Simulation summary

| Formula | Space group | Method | Result |
|---|---|---|---|
| Be(BH4)2 | C2/c | r²SCAN+rVV10 | electron DOS mass mde 4.0 m0; conduction band effective density of states Nc at 300 K 2e+20 per cm³; gap to the next-higher conduction band 0.00 eV; hole eff. mass 3.5 m0; DOS effective mass m*_DOS (holes) 6.4 m0; hole effective density of states (Nv) at 300 K 4.1e+20 per cm³ |
| Li3CeS3 | R-3, no. 148 | r2SCAN | electron DOS mass mde 23 m0; conduction band effective density of states Nc at 300 K 2.7e+21 per cm³; gap to the next-higher conduction band in the same spin channel 0.00 eV; separation between Ec↑ and Ec↓ 0.52 eV; hole eff. mass 42 m0; DOS effective mass m*_DOS (holes) 13 m0 |
| C5H6Cl2GaN | P-1, no. 2 | r²SCAN+rVV10 | electron DOS mass mde 5.5 m0; conduction band effective density of states Nc at 300 K 3.2e+20 per cm³; gap to the next-higher conduction band 0.09 eV; hole eff. mass 8.4 m0; DOS effective mass m*_DOS (holes) 10 m0; hole effective density of states (Nv) at 300 K 8e+20 per cm³ |
| TlSnCl3 | Cmcm, no. 63 | r²SCAN+rVV10 | electron DOS mass mde 0.61 m0; conduction band effective density of states Nc at 300 K 1.2e+19 per cm³; gap to the next-higher conduction band 0.41 eV; hole eff. mass 0.65 m0; DOS effective mass m*_DOS (holes) 1.2 m0; hole effective density of states (Nv) at 300 K 3.1e+19 per cm³ |
| PbHfO3 | Pbam, no. 55 | r2SCAN | electron DOS mass mde 0.38 m0; conduction band effective density of states Nc at 300 K 6e+18 per cm³; gap to the next-higher conduction band 0.94 eV; hole eff. mass 0.85 m0; DOS effective mass m*_DOS (holes) 1.3 m0; hole effective density of states (Nv) at 300 K 3.8e+19 per cm³ |
| C4H14N2O10Te2V2 | P-1, no. 2 | r²SCAN+U+rVV10 | electron DOS mass mde 8.1 m0; conduction band effective density of states Nc at 300 K 5.8e+20 per cm³; gap to the next-higher conduction band 0.08 eV; hole eff. mass 4.2 m0; DOS effective mass m*_DOS (holes) 6.5 m0; hole effective density of states (Nv) at 300 K 4.2e+20 per cm³ |
| Ba3F8 | Cm, no. 8 | r2SCAN | electron DOS mass mde 15 m0; conduction band effective density of states Nc at 300 K 1.4e+21 per cm³; gap to the next-higher conduction band in the same spin channel 0.00 eV; hole eff. mass 11 m0; DOS effective mass m*_DOS (holes) 10 m0; hole effective density of states (Nv) at 300 K 8.1e+20 per cm³ |
| Pb2SnO4 | P42/mbc | r2SCAN | electron DOS mass mde 0.34 m0; conduction band effective density of states Nc at 300 K 5e+18 per cm³; gap to the next-higher conduction band 0.11 eV; hole eff. mass 2.0 m0; DOS effective mass m*_DOS (holes) 4.0 m0; hole effective density of states (Nv) at 300 K 2e+20 per cm³ |
| C4H8Br2O2Zn | P2_1/c, no. 14 | r²SCAN+rVV10 | electron DOS mass mde 1.1 m0; conduction band effective density of states Nc at 300 K 3e+19 per cm³; gap to the next-higher conduction band 0.12 eV; hole eff. mass 14 m0; DOS effective mass m*_DOS (holes) 14 m0; hole effective density of states (Nv) at 300 K 1.3e+21 per cm³ |
| BaPa2O6 | P-3m1, no. 164 | r2SCAN | electron DOS mass mde 23 m0; conduction band effective density of states Nc at 300 K 2.8e+21 per cm³; gap to the next-higher conduction band 0.00 eV; hole eff. mass 2.5 m0; DOS effective mass m*_DOS (holes) 7.8 m0; hole effective density of states (Nv) at 300 K 5.4e+20 per cm³ |
| ZnAl2S4 | I-4 | r2SCAN | electron DOS mass mde 0.56 m0; conduction band effective density of states Nc at 300 K 1.1e+19 per cm³; gap to the next-higher conduction band 0.10 eV; hole eff. mass 2.0 m0; DOS effective mass m*_DOS (holes) 4.0 m0; hole effective density of states (Nv) at 300 K 2e+20 per cm³ |
| C8H20N2O9 | C2/c, no. 15 | r²SCAN+rVV10 | electron DOS mass mde 12 m0; conduction band effective density of states Nc at 300 K 1e+21 per cm³; gap to the next-higher conduction band 0.00 eV; hole eff. mass 5.5 m0; DOS effective mass m*_DOS (holes) 13 m0; hole effective density of states (Nv) at 300 K 1.1e+21 per cm³ |